Calculated properties

crystal & space group & functional & result \\
\hline
Mn3Ni & P63/mmc & r2SCAN meta-GGA & magnetisation with spins free to turn 0.00 T; lead of the lowest order, collinear or not, over parallel spins 219 meV per magnetic atom \\
Ni3(O2)4 & R-3 & r2SCAN meta-GGA & magnetisation with spins free to turn 0.00 T; lead of the lowest order, collinear or not, over parallel spins 25 meV per magnetic atom \\
MnIr2 & Immm & r2SCAN meta-GGA & magnetisation with spins free to turn 0.00 T; lead of the lowest order, collinear or not, over parallel spins 218 meV per magnetic atom \\
K3V3O8 & P-3m1 & r2SCAN+rVV10 & magnetisation with spins free to turn 0.00 T \\
Mn3Ir & P63/mmc & r2SCAN meta-GGA & magnetisation with spins free to turn 0.00 T; lead of the lowest order, collinear or not, over parallel spins 390 meV per magnetic atom \\
MnIr5 & C2/m & r2SCAN meta-GGA & magnetisation with spins free to turn 0.00 T; lead of the lowest order, collinear or not, over parallel spins 122 meV per magnetic atom \\